Calculated properties

1. K$_2$Au$_2$HfTe$_4$ in C222, #21: r2SCANh calculated E$_g$^dir 1.588 eV, median optical transition energy 4.318 eV